[r2SCAN] TaSTe, sheet, double layer, interlayer rotation 180°, S–S eclipsed across the interface: computed band gap = 0.00 eV